compound, space group, case, method, remark, result
IGZO, P2/m, "Si atom occupying a Ga lattice site (SiGa), Ga and Zn ordered in rows, charge +1, atom: O with 1 Si at 1.64 Å and 2 Zn at 2.04 Å, 1.6 Å from the defect", r2SCAN ΔSCF, such values missed their lab check, core-level O 1s binding-energy shift (relative to the same site in the perfect crystal) 0.90 eV; core-level O 1s binding-energy shift (relative to the mean over O's sites in the perfect crystal) 0.97 eV; initial-state part of the O 1s shift (relative to the same site in the perfect crystal) 0.48 eV; final-state (screening) part of the O 1s shift (relative to the same site in the perfect crystal) 0.42 eV
Si(110) with an overlayer of SiO2 (model 2), -, O atom (bonded to 2 Si at 1.60 to 1.62 Å with an angle of 138°; 4.1 Å into the amorphous SiO2 from the interface) in a stack, PBEsol ΔSCF on HSE06 geometries, atoms' shifts narrowly missed their lab check; one small model of the interface, core-level O 1s binding-energy shift (relative to the mean line inside the amorphous SiO2) -0.14 eV; initial-state part of the O 1s shift (relative to the mean line inside the amorphous SiO2) -0.06 eV; final-state (screening) part of the O 1s shift (relative to the mean line inside the amorphous SiO2) -0.08 eV
amorphous SiO2 capped with amorphous HfO2, -, O atom (bonded to 1 Si at 1.62 Å and 2 Hf at 2.18 to 2.21 Å; 0.6 Å into the amorphous SiO2 from the interface) in a stack, HSE06 ΔSCF, atoms' shifts narrowly missed their lab check; one small model of the interface; includes this model's interface dipole, core-level O 1s binding-energy shift (relative to the mean line inside the amorphous HfO2) 0.80 eV
OH-terminated α-cristobalite SiO2(101) bearing 4.9 single Si–OH groups per square nanometer, -, "O atom (in C6H20HfN3O3Zr; bonded to H, Hf and Zr) of the adsorbed product of the step Hf-O-H* + Zr(NMe2)4 → Hf-O-Zr(NMe2)3* + HNMe2 (earlier: HfCl4 binds at O-H and loses Cl as HCl, then H2O replaces the grafted group's Cl with OH, releasing HCl (three times)), adsorbed at an areal density of 0.61/nm²", HSE06 ΔSCF on r2SCAN+rVV10 geometries, not checked against measurements; the product may have lower forms, core-level O 1s binding-energy shift (relative to O bonded to 2 H in gaseous H2O) -2.16 eV
alpha-alumina, R-3c, "Co atom occupying an Al lattice site (CoAl), charge 0, atom: O with 3 Al at 1.85 to 1.96 Å and 1 Co at 1.92 Å, 1.9 Å from the defect", PBEsol ΔSCF on r2SCAN geometries, such values missed their lab check, core-level O 1s binding-energy shift (relative to the perfect crystal) -0.28 eV
bare NiAl(110) surface, -, "O atom (bonded to C, and to Al of the surface) of intact adsorbed EtCOOH, adsorbed at an areal density of 1.08/nm²", RPBE ΔSCF on r2SCAN+rVV10 geometries, not checked against measurements, "core-level O 1s binding-energy shift (relative to O bonded to C in gaseous EtCOOH, after adding the adsorbate-free surface's work function) -0.72 eV"
amorphous InGaZnO4 capped with amorphous SiO2 (model no. 2), -, "O atom (bonded to 1 H at 0.97 Å, 2 Ga at 1.87 to 2.27 Å and 1 Zn at 2.17 Å; bonded to the added H; 5.0 Å into the amorphous InGaZnO4 from the interface) at interstitial H (charge +1; 5.0 Å into the amorphous InGaZnO4 from the interface) in a stack", PBEsol ΔSCF on HSE06 geometries, atoms' shifts narrowly missed their lab check; one small model of the interface; includes a wider rearrangement of the stack, core-level O 1s binding-energy shift (relative to the mean line inside the amorphous InGaZnO4 without the defect) 1.55 eV; initial-state part of the O 1s shift (relative to the mean line inside the amorphous InGaZnO4 without the defect) 0.78 eV; final-state (screening) part of the O 1s shift (relative to the mean line inside the amorphous InGaZnO4 without the defect) 0.77 eV